{"formula": "interstitial W in amorphous Zr₂Al₂O₇", "case": "charge +2, mean over cells' lowest sites", "xc": "DFT-r2SCAN", "remark": "this method missed its lab check; a learned potential made the glass", "distance from W to its nearest neighbor [Å]": 1.92}